AuSn$_3$ (space group Pm$\bar{3}$m, no. 221) by DFT-PBE -> E$_{form}$ 0.03 eV/atom
ordered Cs$_{0.5}$Rb$_{0.5}$Ag$_2$I$_3$ (space group Amm2, no. 38), -2.4% axial strain in the [010] direction by DFT-PBEsol -> longest I bond length in the first coordination shell 2.917 Å, strain averaged over the two transverse directions 0.882 %
RuCo3 (space group R-3m), -1% biaxial strain in the (0001) plane by optB88-vdW -> magnetic moment per atom 0.97 μB per atom
ordered Cd$_{0.5}$Hg$_{0.5}$S (space group Pmn2$_1$, no. 31) by DFT-PBE -> volume 26.4 Å3/atom
Pb$_2$TiNbO$_6$ (space group P4/mmm, no. 123) by LAK (remark: doubtful) -> magnetic moment per atom 0.09 μB per atom
Tl$_3$Ga$_3$Se$_2$STe$_3$, 2D form by DFT-r2SCAN (remark: doubtful) -> WF 4.94 eV
Sr$_2$ZnN$_2$ (space group I4/mmm, no. 139), -1% (100) biaxial strain by HSE06@PBE -> calculated band-gap energy 1.77 eV
CoNi$_3$Si$_4$ (space group Pm, no. 6), using the PtNi$_3$Si$_4$ cell parameters by DFT-PBE -> average nearest-neighbor distance 2.320 Å, average nearest-neighbor distance at the 10-coordinate Co site 2.528 Å